First-principles data

crystal & space group & functional & remark & result \\
\hline
cubic BaF2(111)/trigonal Ge2Sb2Te5(0001) heterostructure, fit 2 & - & r²SCAN+rVV10 with HSE06 band edges & - & valence band discontinuity ΔEv (positive if higher in BaF2) -4.69 eV; conduction band discontinuity ΔEc (positive if higher in BaF2) 3.82 eV \\
orthorhombic Ca2SnO4(101) deposited on tetragonal BaTiO3(110) & - & r²SCAN+rVV10 & - & work of separation 1.30 J/m²; shortest interfacial contact distance 1.86 Å; interface dipole potential step ΔV -0.780 eV \\
InxGa1−xN (x = 0.25)/AlxGa1−xN (x = 0.5) interface, (0001) orientation, at the in-plane lattice constant of ZnO & - & HSE06 + SOC & this method failed a lab check: barrier for holes & valence band discontinuity ΔEv (positive if higher in In0.25Ga0.75N) 0.451 eV \\
Se solute in Cu & - & DFT (r2SCAN) & - & rate of change of γSF with solute content -9.56 mJ/m² per at.%; stacking fault energy of the pure metal 51.1 mJ/m²; volume change per solute atom 7.65 Å3 \\
orthorhombic AlInN2(100) [wurtzite (11-20)] contacted by tetragonal In(101), fit 3 & - & r²SCAN+rVV10 with HSE06 band edges & this method failed a lab check: a barrier's change between two metals on one substrate & Schottky barrier Φn 0.679 eV; Schottky barrier Φp 1.84 eV \\
InxGa1−xAs (x = 0.8125)/In0.375Al0.625As0.875Sb0.125 interface, (001) orientation, at the in-plane lattice constant of InAs & - & HSE06 + SOC & - & conduction band discontinuity ΔEc (positive if higher in In0.375Al0.625As0.875Sb0.125) 0.726 eV; valence band discontinuity ΔEv (positive if higher in In0.8125Ga0.1875As) 0.0448 eV; calculated Eg(In0.8125Ga0.1875As) 0.262 eV; calculated Eg(In0.375Al0.625As0.875Sb0.125) 1.03 eV \\
tetragonal Ni3P(110) deposited on cubic SrS(100) & - & r²SCAN+rVV10 & this method failed a lab check: work of separation & work of separation 1.04 J/m² \\
BeTe(001) contacted by Mo2C & - & DFT (r2SCAN) & - & areal energy density of the interface 1.91 J/m² \\
rhombohedral RbNdSe2(10-14)/rhombohedral Al2O3(11-23) heterostructure & - & r²SCAN+rVV10 with HSE06 band edges & 4f levels left out & valence band discontinuity ΔEv (positive if higher in RbNdSe2) 2.32 eV; conduction band discontinuity ΔEc (positive if higher in RbNdSe2) -3.37 eV \\
trigonal Na2AlSi3ON5 & P31 & hybrid DFT (HSE06) & - & calculated Eg (direct) 5.38 eV \\
tetragonal Hf6ZrSnO16(1 0 1) & P-42m & DFT (r2SCAN) & - & surface formation energy 1.43 J/m² \\
P-3m1 BaMg2P2(0001) on R-3m SmSI(0001) & - & r²SCAN+rVV10 with HSE06 band edges & 4f levels left out & valence band discontinuity ΔEv (positive if higher in BaMg2P2) 2.36 eV; conduction band discontinuity ΔEc (positive if higher in BaMg2P2) 0.939 eV \\